Relaxed structures from a DFT study of Pt on Rh's site at the 1/2⟨110⟩ edge dislocation in Rh (Fm-3m)

They can include metastable forms and reference structures, such as a clean host or a free molecule. Learned potentials proposed many of the starting structures, and made any amorphous part.

The defect in the dipole's cell (PtRh743), relaxed in PBEsol with the first 510 atoms held:
744
Lattice="41.6992 0 0 0.0692 26.1953 2.3156 0 0 9.2623" pbc="T T T"
Rh 14 1.176 0.719
Rh 38.925 1.153 0.724
Rh 0.006 1.285 0.7
Rh 11.214 1.309 0.691
Rh 2.791 1.379 0.671
Rh 5.601 1.407 0.656
Rh 8.422 1.389 0.664
Rh 19.832 7.403 0.717
Rh 33.156 7.396 0.716
Rh 17.188 7.516 0.725
Rh 35.806 7.503 0.72
Rh 38.43 7.634 0.739
Rh 14.578 7.658 0.751
Rh 12.017 7.824 0.811
Rh 41.007 7.792 0.788
Rh 1.848 7.905 0.868
Rh 4.384 7.889 0.949
Rh 9.481 7.899 0.9
Rh 6.939 7.875 0.963
Rh 7.033 3.547 1.344
Rh 12.718 3.399 1.441
Rh 1.308 3.503 1.411
Rh 9.903 3.521 1.391
Rh 4.162 3.551 1.354
Rh 37.447 3.234 1.481
Rh 15.493 3.253 1.474
Rh 40.213 3.371 1.452
Rh 21.224 9.548 1.485
Rh 23.859 9.484 1.477
Rh 26.498 9.463 1.474
Rh 29.138 9.481 1.477
Rh 31.776 9.541 1.483
Rh 18.597 9.649 1.496
Rh 34.407 9.638 1.492
Rh 15.987 9.783 1.515
Rh 37.022 9.764 1.509
Rh 13.395 9.936 1.548
Rh 39.62 9.91 1.537
Rh 34.248 16.243 1.51
Rh 18.775 16.253 1.508
Rh 16.181 16.405 1.539
Rh 36.844 16.389 1.54
Rh 0.509 10.043 1.577
Rh 3.093 10.103 1.615
Rh 5.663 10.103 1.632
Rh 8.229 10.099 1.623
Rh 10.809 10.058 1.59
Rh 13.569 16.535 1.557
Rh 39.457 16.518 1.558
Rh 0.388 16.619 1.567
Rh 10.941 16.633 1.568
Rh 3.026 16.684 1.574
Rh 5.665 16.708 1.577
Rh 8.304 16.691 1.575
Rh 5.607 5.671 1.94
Rh 2.731 5.662 2.002
Rh 8.459 5.662 1.965
Rh 11.401 5.601 2.108
Rh 16.992 5.339 2.244
Rh 35.967 5.327 2.25
Rh 14.24 5.472 2.208
Rh 38.702 5.452 2.223
Rh 41.498 5.583 2.156
Rh 22.575 11.704 2.241
Rh 25.194 11.664 2.229
Rh 27.812 11.662 2.229
Rh 30.432 11.698 2.241
Rh 7.062 25.436 2.25
Rh 19.958 11.789 2.258
Rh 33.052 11.78 2.257
Rh 17.351 11.916 2.278
Rh 35.662 11.901 2.276
Rh 38.263 12.043 2.299
Rh 14.754 12.065 2.305
Rh 12.157 12.201 2.336
Rh 40.862 12.181 2.328
Rh 17.592 18.531 2.305
Rh 35.438 18.519 2.309
Rh 14.976 18.669 2.328
Rh 38.056 18.652 2.33
Rh 1.667 18.846 2.336
Rh 12.33 18.779 2.334
Rh 40.704 18.763 2.335
Rh 4.334 18.893 2.336
Rh 7.002 18.897 2.336
Rh 9.669 18.858 2.336
Rh 37.693 25.135 2.309
Rh 15.367 25.154 2.306
Rh 12.598 25.284 2.283
Rh 40.458 25.262 2.287
Rh 1.52 25.368 2.266
Rh 4.286 25.429 2.251
Rh 9.834 25.385 2.261
Rh 1.765 12.274 2.36
Rh 4.365 12.309 2.383
Rh 6.959 12.308 2.386
Rh 9.555 12.281 2.368
Rh 15.391 1.105 3.046
Rh 37.538 1.086 3.05
Rh 12.607 1.247 3.021
Rh 40.314 1.221 3.028
Rh 1.398 1.339 3
Rh 4.191 1.401 2.976
Rh 7.014 1.404 2.972
Rh 9.82 1.358 2.991
Rh 34.484 7.447 3.033
Rh 18.507 7.456 3.035
Rh 15.878 7.583 3.05
Rh 37.122 7.566 3.042
Rh 21.312 13.932 3.018
Rh 23.912 13.874 2.99
Rh 26.507 13.86 2.98
Rh 29.102 13.869 2.991
Rh 31.704 13.924 3.019
Rh 34.305 14.039 3.05
Rh 13.291 7.742 3.093
Rh 39.725 7.71 3.074
Rh 0.58 7.864 3.14
Rh 18.713 14.05 3.051
Rh 16.117 14.2 3.079
Rh 36.904 14.182 3.078
Rh 13.514 14.338 3.102
Rh 39.507 14.319 3.099
Rh 0.423 14.427 3.116
Rh 10.9 14.44 3.12
Rh 3.044 14.491 3.131
Rh 5.663 14.512 3.139
Rh 8.281 14.496 3.134
Rh 16.527 20.783 3.133
Rh 36.52 20.767 3.131
Rh 13.798 20.905 3.111
Rh 39.245 20.887 3.111
Rh 0.26 20.987 3.099
Rh 11.084 21.003 3.098
Rh 2.967 21.057 3.092
Rh 5.671 21.086 3.089
Rh 8.376 21.067 3.091
Rh 3.115 7.908 3.229
Rh 10.748 7.88 3.169
Rh 5.66 7.875 3.282
Rh 8.213 7.888 3.255
Rh 2.727 3.541 3.696
Rh 5.598 3.55 3.658
Rh 8.47 3.543 3.677
Rh 11.318 3.47 3.736
Rh 14.108 3.325 3.774
Rh 38.828 3.302 3.783
Rh 41.604 3.441 3.75
Rh 22.541 9.511 3.796
Rh 25.179 9.468 3.791
Rh 27.818 9.467 3.79
Rh 30.457 9.506 3.795
Rh 19.909 9.594 3.805
Rh 33.093 9.586 3.803
Rh 17.29 9.713 3.82
Rh 35.717 9.698 3.815
Rh 38.323 9.835 3.837
Rh 14.689 9.859 3.846
Rh 20.069 16.18 3.804
Rh 32.954 16.171 3.806
Rh 17.48 16.331 3.841
Rh 35.545 16.317 3.842
Rh 1.567 23.199 3.843
Rh 9.782 23.215 3.841
Rh 4.304 23.256 3.836
Rh 7.043 23.263 3.835
Rh 12.102 10.006 3.884
Rh 40.914 9.983 3.872
Rh 1.802 10.084 3.913
Rh 4.38 10.106 3.942
Rh 6.945 10.101 3.946
Rh 9.517 10.087 3.924
Rh 14.877 16.474 3.865
Rh 38.149 16.457 3.866
Rh 12.256 16.589 3.879
Rh 40.77 16.573 3.879
Rh 1.706 16.656 3.886
Rh 4.346 16.701 3.892
Rh 6.985 16.704 3.892
Rh 9.623 16.667 3.887
Rh 15.274 23.003 3.876
Rh 37.778 22.985 3.877
Rh 12.524 23.124 3.856
Rh 40.526 23.104 3.858
Rh 9.921 5.642 4.338
Rh 4.181 5.672 4.271
Rh 7.027 5.668 4.258
Rh 1.252 5.631 4.398
Rh 15.623 5.404 4.545
Rh 12.839 5.542 4.488
Rh 40.089 5.519 4.515
Rh 26.503 11.659 4.543
Rh 37.33 5.388 4.554
Rh 21.266 11.741 4.565
Rh 23.885 11.679 4.55
Rh 29.122 11.675 4.55
Rh 31.743 11.733 4.564
Rh 18.653 11.848 4.583
Rh 34.359 11.836 4.581
Rh 16.052 11.989 4.606
Rh 36.964 11.971 4.602
Rh 13.456 12.138 4.636
Rh 39.562 12.115 4.629
Rh 16.289 18.604 4.635
Rh 36.742 18.589 4.638
Rh 13.655 18.728 4.648
Rh 39.378 18.711 4.65
Rh 13.981 25.221 4.61
Rh 39.076 25.2 4.614
Rh 0.14 25.319 4.592
Rh 11.216 25.34 4.587
Rh 2.901 25.405 4.573
Rh 5.673 25.44 4.565
Rh 8.449 25.417 4.569
Rh 0.464 12.235 4.659
Rh 10.856 12.248 4.668
Rh 3.066 12.298 4.689
Rh 5.662 12.311 4.703
Rh 8.256 12.3 4.695
Rh 0.334 18.808 4.651
Rh 11.001 18.823 4.651
Rh 3 18.874 4.652
Rh 5.669 18.9 4.652
Rh 8.336 18.883 4.652
Rh 0.006 1.285 5.331
Rh 11.214 1.309 5.322
Rh 2.791 1.379 5.302
Rh 5.601 1.407 5.287
Rh 8.422 1.389 5.295
Rh 19.832 7.403 5.348
Rh 33.156 7.396 5.347
Rh 22.613 13.896 5.318
Rh 25.21 13.864 5.298
Rh 27.803 13.86 5.298
Rh 30.403 13.889 5.319
Rh 20.012 13.984 5.35
Rh 14 1.176 5.35
Rh 38.925 1.153 5.355
Rh 17.188 7.516 5.356
Rh 35.806 7.503 5.351
Rh 38.43 7.634 5.37
Rh 14.578 7.658 5.382
Rh 12.017 7.824 5.443
Rh 41.007 7.792 5.419
Rh 33.005 13.975 5.351
Rh 17.415 14.124 5.381
Rh 35.604 14.11 5.38
Rh 14.817 14.272 5.407
Rh 38.204 14.253 5.405
Rh 12.208 14.394 5.427
Rh 40.813 14.378 5.423
Rh 1.733 14.465 5.44
Rh 9.59 14.474 5.443
Rh 15.16 20.847 5.436
Rh 37.885 20.829 5.435
Rh 40.603 20.94 5.42
Rh 1.614 21.026 5.41
Rh 9.729 21.04 5.409
Rh 12.44 20.958 5.419
Rh 4.32 21.077 5.406
Rh 7.023 21.083 5.405
Rh 1.848 7.905 5.5
Rh 9.481 7.899 5.531
Rh 4.354 14.506 5.452
Rh 6.972 14.509 5.454
Rh 4.384 7.889 5.58
Rh 6.939 7.875 5.594
Rh 1.308 3.503 6.042
Rh 7.033 3.547 5.975
Rh 9.903 3.521 6.022
Rh 4.162 3.551 5.985
Rh 37.447 3.234 6.112
Rh 15.493 3.252 6.105
Rh 12.718 3.399 6.072
Rh 40.213 3.371 6.083
Rh 21.224 9.548 6.116
Rh 23.859 9.484 6.108
Rh 26.498 9.463 6.105
Rh 29.138 9.481 6.108
Rh 31.776 9.541 6.114
Rh 18.597 9.649 6.127
Rh 34.407 9.638 6.123
Rh 15.987 9.783 6.147
Rh 37.022 9.764 6.14
Rh 34.248 16.243 6.141
Rh 18.775 16.253 6.139
Rh 5.673 23.266 6.15
Rh 13.395 9.936 6.179
Rh 39.62 9.91 6.169
Rh 0.509 10.043 6.208
Rh 3.093 10.103 6.246
Rh 10.809 10.058 6.221
Rh 16.181 16.405 6.17
Rh 36.844 16.389 6.171
Rh 13.569 16.535 6.188
Rh 39.457 16.518 6.189
Rh 0.388 16.619 6.198
Rh 10.941 16.633 6.199
Rh 3.026 16.684 6.205
Rh 5.665 16.708 6.208
Rh 8.304 16.691 6.206
Rh 39.153 23.047 6.183
Rh 13.897 23.066 6.181
Rh 0.198 23.155 6.166
Rh 2.935 23.233 6.154
Rh 8.413 23.245 6.153
Rh 11.152 23.174 6.163
Rh 5.663 10.103 6.263
Rh 8.229 10.099 6.254
Rh 2.731 5.662 6.633
Rh 5.607 5.671 6.571
Rh 8.459 5.662 6.597
Rh 11.401 5.601 6.739
Rh 14.24 5.472 6.839
Rh 41.498 5.583 6.787
Rh 16.992 5.339 6.875
Rh 35.967 5.327 6.881
Rh 38.702 5.452 6.854
Rh 22.575 11.704 6.872
Rh 25.194 11.664 6.86
Rh 27.812 11.662 6.861
Rh 30.432 11.698 6.872
Rh 19.958 11.789 6.889
Rh 33.052 11.78 6.888
Rh 17.351 11.916 6.909
Rh 35.662 11.901 6.907
Rh 38.263 12.043 6.93
Rh 14.754 12.065 6.936
Rh 17.592 18.531 6.936
Rh 35.438 18.519 6.94
Rh 37.693 25.135 6.94
Rh 15.367 25.154 6.937
Rh 12.598 25.284 6.914
Rh 40.458 25.262 6.919
Rh 1.52 25.368 6.897
Rh 4.286 25.429 6.883
Rh 7.062 25.436 6.881
Rh 9.834 25.385 6.892
Rh 12.157 12.201 6.967
Rh 40.862 12.181 6.959
Rh 1.765 12.274 6.991
Rh 4.365 12.309 7.014
Rh 6.959 12.308 7.017
Rh 9.555 12.281 6.999
Rh 14.976 18.669 6.959
Rh 38.056 18.652 6.961
Rh 1.667 18.846 6.967
Rh 12.33 18.779 6.965
Rh 40.704 18.763 6.967
Rh 4.334 18.893 6.967
Rh 7.002 18.897 6.967
Rh 9.669 18.858 6.967
Rh 1.398 1.339 7.631
Rh 4.191 1.401 7.607
Rh 7.014 1.404 7.603
Rh 9.82 1.358 7.622
Rh 21.312 13.932 7.649
Rh 23.912 13.874 7.621
Rh 26.507 13.86 7.611
Rh 29.102 13.869 7.622
Rh 31.704 13.924 7.65
Rh 15.391 1.105 7.677
Rh 37.538 1.086 7.681
Rh 12.607 1.247 7.652
Rh 40.314 1.221 7.659
Rh 34.484 7.447 7.663
Rh 18.507 7.456 7.666
Rh 15.878 7.583 7.681
Rh 37.122 7.566 7.673
Rh 13.291 7.742 7.723
Rh 39.725 7.71 7.705
Rh 34.305 14.039 7.682
Rh 18.713 14.05 7.682
Rh 16.117 14.2 7.711
Rh 36.904 14.182 7.709
Rh 13.514 14.338 7.733
Rh 39.507 14.319 7.73
Rh 0.423 14.427 7.747
Rh 13.798 20.905 7.742
Rh 39.245 20.887 7.742
Rh 0.26 20.987 7.73
Rh 11.084 21.003 7.729
Rh 2.967 21.057 7.723
Rh 5.671 21.086 7.721
Rh 8.376 21.067 7.722
Rh 0.58 7.864 7.771
Rh 10.748 7.88 7.8
Rh 10.9 14.44 7.751
Rh 3.044 14.491 7.762
Rh 5.663 14.512 7.77
Rh 8.281 14.496 7.765
Rh 16.527 20.783 7.764
Rh 36.52 20.767 7.763
Rh 3.115 7.909 7.86
Rh 5.66 7.875 7.913
Rh 8.213 7.888 7.885
Rh 2.727 3.541 8.327
Rh 5.598 3.55 8.288
Rh 8.47 3.543 8.308
Rh 14.108 3.325 8.405
Rh 38.828 3.302 8.414
Rh 41.604 3.441 8.381
Rh 11.318 3.469 8.366
Rh 22.541 9.511 8.427
Rh 25.179 9.468 8.421
Rh 27.818 9.467 8.421
Rh 30.457 9.506 8.426
Rh 19.909 9.594 8.436
Rh 33.093 9.586 8.434
Rh 35.717 9.698 8.446
Rh 20.069 16.18 8.434
Rh 32.954 16.171 8.437
Rh 17.29 9.713 8.451
Rh 38.323 9.835 8.468
Rh 14.689 9.859 8.477
Rh 12.102 10.006 8.515
Rh 40.914 9.983 8.503
Rh 1.802 10.084 8.544
Rh 17.48 16.331 8.471
Rh 35.545 16.317 8.473
Rh 14.877 16.474 8.496
Rh 38.149 16.457 8.497
Rh 12.256 16.589 8.51
Rh 40.77 16.573 8.51
Rh 1.706 16.656 8.517
Rh 4.346 16.701 8.523
Rh 6.985 16.704 8.523
Rh 9.623 16.667 8.518
Rh 15.274 23.003 8.507
Rh 37.778 22.985 8.508
Rh 12.524 23.124 8.487
Rh 40.526 23.104 8.489
Rh 1.567 23.199 8.474
Rh 9.782 23.215 8.472
Rh 4.304 23.256 8.467
Rh 7.043 23.263 8.466
Rh 4.38 10.106 8.573
Rh 6.945 10.101 8.577
Rh 9.517 10.087 8.555
Rh 4.181 5.672 8.902
Rh 7.027 5.668 8.889
Rh 1.251 5.631 9.029
Rh 9.921 5.642 8.969
Rh 12.839 5.542 9.119
Rh 40.089 5.519 9.145
Rh 15.623 5.404 9.176
Rh 37.33 5.388 9.185
Rh 21.266 11.741 9.196
Rh 23.885 11.679 9.181
Rh 26.503 11.659 9.174
Rh 29.122 11.675 9.181
Rh 31.743 11.733 9.195
Rh 18.653 11.848 9.214
Rh 34.359 11.836 9.212
Rh 16.052 11.989 9.237
Rh 36.964 11.971 9.233
Rh 13.981 25.221 9.241
Rh 39.076 25.2 9.245
Rh 0.14 25.319 9.223
Rh 11.216 25.34 9.218
Rh 2.901 25.405 9.204
Rh 5.673 25.44 9.196
Rh 8.449 25.417 9.2
Rh 13.456 12.138 9.266
Rh 39.562 12.115 9.259
Rh 0.464 12.235 9.29
Rh 10.856 12.248 9.299
Rh 3.066 12.298 9.32
Rh 5.662 12.311 9.334
Rh 8.256 12.3 9.326
Rh 16.289 18.604 9.266
Rh 36.742 18.589 9.269
Rh 13.655 18.728 9.279
Rh 39.378 18.711 9.28
Rh 0.334 18.808 9.282
Rh 11.001 18.823 9.282
Rh 3 18.874 9.282
Rh 5.669 18.9 9.283
Rh 8.336 18.883 9.282
Rh 22.613 13.896 9.949
Rh 25.21 13.864 9.928
Rh 27.803 13.861 9.929
Rh 30.403 13.889 9.95
Rh 20.012 13.984 9.981
Rh 33.005 13.975 9.982
Rh 17.415 14.124 10.012
Rh 35.604 14.11 10.011
Rh 14.817 14.272 10.038
Rh 38.204 14.253 10.035
Rh 1.614 21.026 10.041
Rh 9.729 21.04 10.04
Rh 12.44 20.958 10.05
Rh 4.32 21.078 10.036
Rh 7.023 21.083 10.036
Rh 12.208 14.394 10.057
Rh 40.813 14.378 10.054
Rh 1.733 14.465 10.071
Rh 4.354 14.506 10.083
Rh 6.972 14.509 10.085
Rh 9.59 14.474 10.074
Rh 15.16 20.847 10.066
Rh 37.885 20.829 10.066
Rh 40.603 20.94 10.051
Rh 39.153 23.047 10.813
Rh 13.897 23.066 10.812
Rh 0.198 23.155 10.796
Rh 2.935 23.233 10.785
Rh 8.413 23.245 10.784
Rh 11.152 23.174 10.794
Rh 5.673 23.266 10.781
Rh 16.778 1.035 0.742
Rh 36.154 1.02 0.744
Rh 22.491 7.32 0.715
Rh 25.158 7.276 0.714
Rh 27.825 7.275 0.714
Rh 30.493 7.317 0.715
Rh 25.071 0.745 0.799
Rh 27.874 0.745 0.799
Rh 22.307 0.798 0.785
Rh 30.634 0.795 0.786
Rh 19.546 0.903 0.763
Rh 33.392 0.895 0.765
Rh 23.943 16.073 1.432
Rh 26.51 16.068 1.42
Rh 29.078 16.065 1.433
Rh 23.738 2.931 1.526
Rh 26.477 2.902 1.528
Rh 29.216 2.929 1.526
Rh 20.996 3.01 1.515
Rh 31.955 3.006 1.517
Rh 18.251 3.12 1.498
Rh 34.696 3.11 1.501
Rh 21.361 16.123 1.467
Rh 31.661 16.115 1.47
Rh 25.236 18.292 2.093
Rh 27.79 18.285 2.097
Rh 22.696 18.27 2.165
Rh 30.328 18.26 2.173
Rh 20.16 18.366 2.25
Rh 22.426 5.138 2.27
Rh 25.132 5.09 2.275
Rh 27.836 5.089 2.275
Rh 30.541 5.136 2.271
Rh 19.714 5.226 2.261
Rh 33.25 5.22 2.263
Rh 32.866 18.36 2.256
Rh 18.143 25.013 2.328
Rh 34.922 25.002 2.329
Rh 23.693 24.786 2.38
Pt 26.539 24.755 2.389
Rh 29.38 24.784 2.378
Rh 20.927 24.877 2.353
Rh 32.143 24.872 2.352
Rh 23.824 7.293 3.03
Rh 26.491 7.27 3.029
Rh 29.16 7.291 3.03
Rh 21.16 7.358 3.031
Rh 31.826 7.353 3.031
Rh 26.472 0.727 3.112
Rh 20.928 0.845 3.091
Rh 23.693 0.76 3.109
Rh 29.251 0.759 3.109
Rh 32.013 0.841 3.091
Rh 18.164 0.967 3.068
Rh 34.772 0.956 3.07
Rh 19.297 20.645 3.18
Rh 33.758 20.635 3.173
Rh 22.189 20.536 3.317
Rh 30.885 20.528 3.3
Rh 25.102 20.5 3.42
Rh 27.963 20.496 3.416
Rh 25.227 16.069 3.738
Rh 27.793 16.065 3.739
Rh 25.108 2.91 3.843
Rh 27.847 2.91 3.843
Rh 22.367 2.966 3.837
Rh 30.586 2.963 3.838
Rh 19.625 3.062 3.823
Rh 33.325 3.055 3.825
Rh 16.874 3.184 3.803
Rh 36.071 3.17 3.808
Rh 22.654 16.087 3.763
Rh 30.368 16.079 3.765
Rh 20.818 22.719 3.938
Rh 32.246 22.714 3.935
Rh 18.035 22.865 3.902
Rh 35.021 22.853 3.901
Rh 23.652 22.627 3.998
Rh 26.536 22.606 4.036
Rh 29.421 22.622 3.992
Rh 23.964 18.276 4.438
Rh 26.513 18.296 4.399
Rh 29.061 18.264 4.445
Rh 21.429 18.3 4.526
Rh 31.595 18.293 4.533
Rh 23.779 5.109 4.588
Rh 26.484 5.083 4.591
Rh 29.188 5.107 4.589
Rh 21.071 5.178 4.582
Rh 31.895 5.174 4.583
Rh 18.355 5.28 4.569
Rh 34.607 5.271 4.573
Rh 34.145 18.441 4.602
Rh 18.883 18.45 4.597
Rh 16.753 25.084 4.632
Rh 36.309 25.069 4.634
Rh 22.318 24.824 4.686
Rh 25.11 24.765 4.715
Rh 27.967 24.762 4.715
Rh 30.755 24.821 4.685
Rh 19.534 24.943 4.655
Rh 33.535 24.935 4.655
Rh 22.491 7.32 5.346
Rh 25.158 7.275 5.345
Rh 27.825 7.275 5.345
Rh 30.493 7.317 5.346
Rh 25.082 0.737 5.425
Rh 27.863 0.736 5.425
Rh 22.31 0.796 5.415
Rh 30.632 0.793 5.415
Rh 19.547 0.903 5.395
Rh 33.391 0.896 5.396
Rh 16.778 1.035 5.373
Rh 36.154 1.02 5.376
Rh 20.718 20.582 5.549
Rh 32.345 20.573 5.536
Rh 17.902 20.715 5.466
Rh 35.149 20.702 5.462
Rh 23.664 20.51 5.705
Rh 26.532 20.502 5.74
Rh 29.406 20.503 5.694
Rh 20.997 3.009 6.146
Rh 31.955 3.005 6.148
Rh 18.251 3.12 6.129
Rh 34.697 3.11 6.133
Rh 21.362 16.123 6.098
Rh 23.943 16.073 6.063
Rh 26.51 16.069 6.051
Rh 29.078 16.065 6.064
Rh 31.661 16.115 6.101
Rh 23.737 2.932 6.156
Rh 26.477 2.901 6.16
Rh 29.217 2.93 6.157
Rh 19.422 22.791 6.234
Rh 33.638 22.783 6.232
Rh 16.653 22.936 6.203
Rh 36.402 22.921 6.204
Rh 25.096 22.619 6.336
Rh 27.978 22.616 6.333
Rh 22.225 22.658 6.28
Rh 30.841 22.654 6.275
Rh 25.236 18.294 6.724
Rh 27.79 18.286 6.728
Rh 22.696 18.27 6.795
Rh 30.328 18.26 6.804
Rh 22.425 5.139 6.901
Rh 25.132 5.09 6.905
Rh 27.836 5.089 6.905
Rh 30.541 5.136 6.902
Rh 19.714 5.226 6.892
Rh 33.25 5.219 6.894
Rh 20.16 18.366 6.881
Rh 32.865 18.36 6.887
Rh 23.718 24.785 7.011
Rh 26.54 24.76 7.022
Rh 29.356 24.783 7.01
Rh 20.924 24.877 6.984
Rh 32.146 24.872 6.984
Rh 18.143 25.013 6.959
Rh 34.922 25.002 6.96
Rh 26.472 0.738 7.733
Rh 20.928 0.845 7.721
Rh 23.693 0.76 7.737
Rh 29.25 0.758 7.738
Rh 32.012 0.84 7.721
Rh 18.163 0.967 7.699
Rh 34.772 0.956 7.701
Rh 23.824 7.292 7.661
Rh 26.491 7.269 7.66
Rh 29.159 7.291 7.661
Rh 21.16 7.358 7.662
Rh 31.826 7.353 7.662
Rh 19.296 20.645 7.81
Rh 33.759 20.635 7.804
Rh 22.185 20.535 7.946
Rh 30.888 20.528 7.929
Rh 27.956 20.498 8.048
Rh 25.108 20.502 8.052
Rh 16.874 3.184 8.434
Rh 36.071 3.17 8.439
Rh 22.654 16.087 8.394
Rh 25.228 16.069 8.369
Rh 27.792 16.065 8.37
Rh 30.368 16.079 8.396
Rh 25.106 2.911 8.474
Rh 27.848 2.911 8.474
Rh 22.367 2.965 8.468
Rh 30.586 2.963 8.469
Rh 19.625 3.061 8.454
Rh 33.325 3.055 8.456
Rh 18.035 22.865 8.533
Rh 35.022 22.853 8.532
Rh 23.65 22.625 8.623
Rh 29.422 22.619 8.618
Rh 20.816 22.719 8.568
Rh 32.247 22.714 8.565
Rh 26.536 22.62 8.657
Rh 26.513 18.298 9.032
Rh 23.964 18.275 9.068
Rh 29.061 18.263 9.075
Rh 23.779 5.109 9.22
Rh 26.484 5.083 9.222
Rh 29.188 5.107 9.22
Rh 21.07 5.178 9.213
Rh 31.895 5.174 9.214
Rh 18.355 5.28 9.2
Rh 34.607 5.271 9.204
Rh 21.429 18.3 9.157
Rh 31.595 18.293 9.164
Rh 34.145 18.441 9.233
Rh 18.883 18.45 9.228
Rh 22.317 24.823 9.311
Rh 25.108 24.766 9.322
Rh 27.969 24.764 9.322
Rh 30.755 24.82 9.31
Rh 19.533 24.943 9.286
Rh 33.535 24.935 9.286
Rh 16.753 25.084 9.263
Rh 36.309 25.069 9.265
Rh 17.902 20.715 10.097
Rh 35.148 20.702 10.094
Rh 20.717 20.581 10.18
Rh 32.346 20.573 10.167
Rh 23.659 20.508 10.332
Rh 29.41 20.501 10.321
Rh 26.531 20.502 10.375
Rh 16.653 22.936 10.835
Rh 36.402 22.921 10.835
Rh 22.222 22.656 10.909
Rh 30.843 22.653 10.904
Rh 19.421 22.791 10.865
Rh 33.638 22.783 10.863
Rh 25.072 22.609 10.958
Rh 28.002 22.605 10.955
